First-principles data

Formula & System & Theory & Result \\
\hline
AlF$_3$ (aluminium trifluoride) & recoiling F atom, α-AlF$_3$, 2 Al neighbours, 176-atom supercell at 0 K, PKA direction ≈3° from [$\bar{1}$010], 78° from the closest bond direction, impact parameter 0.2 Å with the F atom 3.4 Å ahead, single trajectory at E$_{PKA}$ = 20.6 eV & r2SCAN molecular dynamics & PKA displacement at t = 29.85 fs 2.35 angstrom; PKA displacement at t = 44.76 fs 2.21 angstrom; PKA displacement at t = 67.89 fs 2.22 angstrom; PKA displacement at t = 103.04 fs 3.34 angstrom; PKA displacement at t = 152.35 fs 2.81 angstrom; PKA displacement at t = 226.94 fs 3.46 angstrom \\
BN (boron nitride) & recoiling N atom, hexagonal BN structure, atom with 3 B neighbours, 192 atoms at 0 K, lattice from r2SCAN+rVV10, recoil direction [1 -0.55 -0.45 -0.43] (45° from a bond), passing 0.6 Å from the N atom 5.0 Å along the path, one run with a 24.8 eV recoil & r2SCAN molecular dynamics & PKA displacement at t = 26.42 fs 2.71 angstrom; PKA displacement at t = 39.91 fs 2.76 angstrom; PKA displacement at t = 59.09 fs 2.76 angstrom; PKA displacement at t = 87.46 fs 2.94 angstrom; PKA displacement at t = 130.4 fs 2.71 angstrom \\